{"compound": "Sr2LaTaO6", "space_group": "R-3", "method": "GAM", "remark": "without LO-TO splitting", "highest-frequency Γ mode without LO–TO splitting [1/cm]": 726}
{"compound": "Zr2GaN", "space_group": "R-3m", "method": "DFT-PBEsol", "density of states within about 0.2 eV of the Fermi energy [states/eV per atom]": 0.385, "Fermi-surface average of v_F [10⁵ m/s]": 4.503, "Hill shear modulus [GPa]": 81.69, "Hill-averaged Young's modulus [GPa]": 208.1, "elastic stiffness c11 [GPa]": 281.3, "elastic stiffness c12 [GPa]": 77.05}